DFT results

Task: estimate the LDA (VWN) result for tetragonal Sn2Pd5La in #139 (remark: doubtful: it includes the strain energy of another functional's geometry).
Answer: mixing energy relative to Pd3Sn and La3Sn in the Pm-3m structure -14.93 meV atom⁻¹